Calculated properties

Crystal	System	Method	Hirshfeld charge of the molybdenum atom [e]	Hirshfeld charge of the chlorine atom [e]	Mo Hirshfeld spin population	Cl Hirshfeld spin population
gaseous MoCl(NCMe)2⁺	quintet, rearranged, cation of: bis(acetonitrile)chloromolybdenum	ωB97X-D3(BJ)	0.63	-0.23	3.50	0.16